Simulation summary

Ti₂NbIr [Ama2] by PBEsol → resistivity at 300 K 59.3 μΩ cm
V₈Au [I4/mmm], -1% (001) biaxial strain by r²SCAN (remark: without LO-TO splitting) → top optical phonon 346 cm⁻¹
Cu₂ZnHfSe₄ [I4̄] by PET-OMAD-S (machine-learned potential) → bulk modulus 68 GPa
Ti₃NbW₂Al₂ [I4mm] by optB88-vdW (remark: doubtful: it includes the strain energy of another functional's geometry) → energy of formation -0.27 eV per atom